Simulation summary

Pt2InAl (P63/mmc)
functional: r2SCAN
per-atom electron population of the occupied Pt(5d) states: 9.1
occupied Pt 5d band centre relative to EF: -3.68 eV
per-atom electron population of the occupied In(5s) states: 1.1
occupied In 5s band centre relative to EF: -6.27 eV
per-atom electron population of the occupied In(5p) states: 2.1
occupied In 5p band centre relative to EF: -3.80 eV

rhombohedral Zr3Ag2OF12 (R-3m, No. 166)
functional: r2SCAN
per-atom electron population of the occupied Ag(4d) states: 10
occupied Ag 4d band centre relative to the VBM: -0.68 eV
per-atom electron population of the occupied Zr(4d) states: 1.5
occupied Zr 4d band centre relative to the VBM: -5.19 eV
per-atom electron population of the occupied O(2p) states: 4.9
occupied O 2p band centre relative to the VBM: -3.04 eV

orthorhombic GaNi4P (Pmc2_1, No. 26)
functional: r2SCAN
per-atom electron population of the occupied Ni(3d) states: 8.9
occupied Ni 3d band centre relative to EF: -2.30 eV
per-atom electron population of the occupied Ga(4s) states: 1.3
occupied Ga 4s band centre relative to EF: -7.73 eV
per-atom electron population of the occupied Ga(4p) states: 2.6
occupied Ga 4p band centre relative to EF: -4.05 eV

orthorhombic TiAlBa2Te5 (Cmc2_1, No. 36)
functional: r2SCAN+rVV10
per-atom electron population of the occupied Ba(5p) states: 6.0
occupied Ba 5p band centre relative to the VBM: -13.49 eV
per-atom electron population of the occupied Al(3p) states: 1.9
per-atom electron population of the occupied Ti(3d) states: 2.7
occupied Ti 3d band centre relative to the VBM: -1.56 eV
per-atom electron population of the occupied Te(5s) states: 1.8

cubic CuIrRhSi (F-43m, No. 216)
functional: r2SCAN
per-atom electron population of the occupied Rh(4d) states: 8.5
occupied Rh 4d band centre relative to EF: -3.11 eV
per-atom electron population of the occupied Ir(5d) states: 8.2
occupied Ir 5d band centre relative to EF: -3.43 eV
per-atom electron population of the occupied Cu(3d) states: 9.7
occupied Cu 3d band centre relative to EF: -2.74 eV

RbPaAs2 (R-3m)
functional: r2SCAN+rVV10
per-atom electron population of the occupied Rb(4p) states: 6.0
occupied Rb 4p band centre relative to the VBM: -11.08 eV
per-atom electron population of the occupied Pa(6d) states: 2.9
per-atom electron population of the occupied Pa(5f) states: 1.6
occupied Pa 5f band centre relative to the VBM: -0.50 eV
per-atom electron population of the occupied As(4s) states: 1.5

monoclinic GaTlI4 (P2_1/c, No. 14)
functional: r2SCAN+rVV10
per-atom electron population of the occupied Tl(6s) states: 2.0
occupied Tl 6s band centre relative to the VBM: -3.77 eV
per-atom electron population of the occupied Tl(6p) states: 0.9
per-atom electron population of the occupied Ga(4s) states: 1.1
occupied Ga 4s band centre relative to the VBM: -6.79 eV
per-atom electron population of the occupied Ga(4p) states: 1.8

K2LiPaO4 (P2/m)
functional: r2SCAN
per-atom electron population of the occupied K(3p) states: 5.9
occupied K 3p band centre relative to the VBM: -12.76 eV
per-atom electron population of the occupied Pa(6d) states: 1.7
occupied Pa 6d band centre relative to the VBM: -2.75 eV
per-atom electron population of the occupied Pa(5f) states: 1.6
occupied Pa 5f band centre relative to the VBM: -1.44 eV